We ran PET-OMat-S (machine-learned potential) on Nb2B3 (Cmcm) and found that its formation energy is -0.74 eV atom⁻¹.